DFT results

We ran r²SCAN on the intrinsic Frank partial in BN (space group F$\bar{4}$3m) (b = 1/3⟨111⟩, line direction ⟨110⟩, stacking fault on (111), lowest-energy core structure found, dislocation dipole array with core separation 12 Å) (remark: not checked against measurements; the cell has little or no gap, so it may not be converged) and found that its minimum B-N bond length at the B core is 1.45 angstrom, its max. B-N bond length, B core is 1.74 angstrom, its shortest B-B bond length at the B core is 1.75 angstrom and its longest B–B bond length in the B dislocation core is 1.79 angstrom.